Within r2SCAN meta-GGA, monoclinic BCaO₅Ru (C2/c, #15) is found to have a crystal density of 4.64 g/cm³.

Within r2SCAN meta-GGA, orthorhombic FPSr (Cmcm, #63) is found to have a plasma frequency ωp of 3.75 eV, an RMS Fermi velocity of 8.51 ×10⁵ m/s, an interconnect figure of merit ρλ of 33.0 ×10⁻¹⁶ Ω m², a lowest plasma frequency ωp of 0.13 eV, a max. plasma freq. of 5.98 eV and a ρ × λ (best axis) of 15.1 ×10⁻¹⁶ Ω m².